First-principles data

crystal  system  functional  remark  result
amorphous Ga<sub>2</sub>O<sub>3</sub> with one added Ru atom  mean over cells' lowest sites  PBEsol on r2SCAN geometries  not checked against measurements; a learned potential made the glass; charge or spin leaves the guest in some cells; an electronic state is unsure  triple donor level (3+/2+) above E<sub>v</sub> 1.37 eV
F adatom, Se side, on free-standing monolayer Janus 2H-MoSSe  -  dielectric-dependent range-separated hybrid r2SCAN  -  favoured charge state q for E<sub>F</sub> in the middle of the gap -1 e; most positive stable charge state 1 e; most negative stable charge state -1 e